With rev-vdW-DF2, we obtain for the reaction AlH2Br* → AlH2* + Br* on W(110) (remark: this method puts whole depositions too far uphill) a reaction energy (each species adsorbed separately) of -0.19 eV.
With transition-state theory on RPBE, we obtain for a single W adatom on Co-substituted Cu(111) (Co in 1/4 of the top layer) (remark: not checked against measurements; the adatom is metastable, as it's lower once it enters or rearranges the surface; the added element's arrangement is assumed; the prefactor is assumed, and may be tenfold off) a rate per path of hopping in the easiest direction (25 °C) of 4.2e-06 s⁻¹, a rate per path of hopping in the easiest direction (100 °C) of 0.024 s⁻¹, a rate per path of hopping in the easiest direction (250 °C) of 480 s⁻¹ and a rate per path of hopping in the easiest direction (400 °C) of 130000 s⁻¹.
Calculations on a complex of Si-site C and Si-site Hf (C_Si–Hf_Si) in β-Si₃N₄ (lowest-energy configuration for each charge state) with HSE06 (remark: the supercell may bias an open shell's anisotropy; not checked against measurements) yield a lowest principal value of the elastic dipole (positive if it expands the crystal) (charge +1, Fermi level at the valence band top) of 1.4 eV, a middle principal value of the elastic dipole (positive if it expands the crystal) (charge +1, Fermi level at the valence band top) of 3.7 eV and a highest principal value of the elastic dipole (positive if it expands the crystal) (charge +1, Fermi level at the valence band top) of 26.8 eV.
Calculations on Hf-site Fe (Fe_Hf) in HfZrO₄ (Pc, monoclinic) (net spin moment: 5 μB for charge +1, 6 μB for charge 0) with HISS (remark: the same atoms are lower as another defect; the spin is unsure; such values missed their lab check) yield a relaxation energy (charge +1, from the geometry of charge 0) of 1.03 eV, a Huang Rhys factor (charge +1, from the geometry of charge 0) of 26, an effective phonon energy (charge +1, along the +1/0 configuration coordinate) of 33 meV, a relaxation energy (charge 0, from the geometry of charge +1) of 1.45 eV, a Huang Rhys factor (charge 0, from the geometry of charge +1) of 39 and an effective phonon energy (charge 0, along the +1/0 configuration coordinate) of 33 meV.
Calculations on a complex of Ti-site Al and Ti-site Mg (Al_Ti–Mg_Ti) in rutile (TiO₂) (charge 0, spin 1/2, about C1 symmetry, nucleus: Al with 6 O at 1.77 to 2.04 Å, part of the defect, 2.04 Å from the atom with the most spin) with DD-PBE0 on HSE06 geometries (remark: a lower, rearranged state exists) yield a quadrupole coupling eQVzz/h of ²⁷Al of 5.82 MHz and a net spin on the atom (in its Voronoi cell) of -0.004 electrons.
With r2SCAN-D4//ωB97X-D3(BJ), we obtain for the homogeneous gas-phase protolytic reaction between ReF₆ and H₂O₂ producing Re(OOH)F₅ and HF (remark: the same calculation in ωB97M-V missed its lab check on transition metals' reaction enthalpies; strong spin-orbit coupling is left out) a reaction enthalpy at 298 K of -36.0 kJ/mol.
Calculations on chlorine transfer to the surface (SiCl₄* → SiCl₃* + Cl*) on tetragonal MoSi₂(112) with Si termination and an initial Si adatom density of 16.9 nm⁻² (slab cell with a surface area of 1.24 nm²) with harmonic transition-state theory on rev-vdW-DF2 (remark: this method missed its lab check on clean surfaces' barriers; the surface itself rearranges; the layer rearranges into a lower form than its reference; the layer has a lower arrangement that the search missed; counts from the reactant's rearranged layer; DFT didn't follow the whole path; may be too fast, as any rise to the separated fragments isn't counted) yield a log10 of the forward rate constant in s⁻¹ (200 °C) of 8.1, a log10 of the forward rate constant in s⁻¹ (300 °C) of 8.8 and a log10 of the forward rate constant in s⁻¹ (400 °C) of 9.3.
With r2SCAN with HSE06 band edges, we obtain for Pb-site Ge (Ge_Pb) in orthorhombic PbZrO₃ (lattice site 4g, 4 bonds to O averaging 2.50 Å, μ = μ(pure element) for each exchanged species) (remark: not checked against measurements) a formation energy with Fermi level in mid gap of 0.49 eV and a most stable charge with Fermi level in mid gap of 0.00 e.
With LC-ωPBE-D3(BJ)/SMD//B3LYP-D4, we obtain for the attack by the O atom of aqueous NH₂OH on WO₃ (modeled by the WO₂(OH)-OWO₂OH cluster) with rupture of the W–O bond (3 extra explicit H2O, [etchant] = 1 M, incoming ligand coordinates to the metal first) (remark: this method missed its lab check; the metal has fewer neighbors than in many solids, so may react far more easily than its film; the metal may hold too few waters; ωB97M-V's barriers on metals are below measured ones; forms with a further bridge, which can be much lower, were left out) a Gibbs energy barrier at 25 °C (largest rise from the reactants or any minimum reached first) of 42.1 kJ/mol and a log10 of the Eyring rate per bond in s⁻¹ (25 °C, 1 mol/L of etchant) of 5.4.
With ωB97X-D3(BJ), we obtain for the reactant-side complex (gas-phase protolysis, NiCl₂ + PH₃ → Ni(PH₂)Cl + HCl) (multiplicity = 3) a H-Cl distance (bond that the reaction forms) of 3.63 Å and a H-Cl Mayer bond order (bond that the reaction forms) of 0.00.
With r²SCAN, we obtain for a Ga atom (bonded to 4 O; to 5 O without the defect; 2.72 Å from the defect) at interstitial H (charge +1; as a hydroxyl; nearest metals Ga at 2.3 Å, Ga at 2.5 Å, Ga at 2.6 Å, Ga at 2.7 Å and Ga at 2.9 Å) in In-Ga-O in the amorphous phase (In:Ga at. ratio 1:5) (remark: such values missed their lab check; a learned potential made the glass; the sign means little, as η is near 1) a quadrupole coupling C_Q of ⁷¹Ga of 21.2 MHz and a field-gradient asymmetry η of 0.94.
With ωB97X-D3(BJ), we obtain for gaseous ScH(iPr)2⁺ (doublet, cation of: hydridodiisopropylscandium) a Hirshfeld charge on the Sc atom of 0.55 e, a Hirshfeld charge on the lone H on the central Sc of -0.21 e, a least positive Hirshfeld charge on one isopropyl ligand of 0.14 e, a most positive Hirshfeld charge on one isopropyl ligand of 0.53 e, a Hirshfeld spin population on the Sc atom of 0.13 and a Hirshfeld spin population on the lone H on the central Sc of 0.00.